{"formula": "thermal ALD cycle MoOF4 / purge / HCHO / purge for Mo on Mo(110)", "case": "doses: 10 Pa for 2 s then 100 Pa for 10 s, with 5 s purges", "xc": "a mean-field microkinetic model on r2SCAN+rVV10//rev-vdW-DF2 (worse than guessing on published processes)", "remark": "this model missed its lab check; saturation is unsure, as dense layers rebuild the surface; no growth of Mo, with solid C favoured; that may be false, as this functional puts deposition too far uphill", "net Mo growth per cycle (100 °C) [atoms/nm²]": 0.00, "net Mo growth per cycle (200 °C) [atoms/nm²]": 0.00, "net Mo growth per cycle (300 °C) [atoms/nm²]": 0.00, "net Mo growth per cycle (400 °C) [atoms/nm²]": 0.00}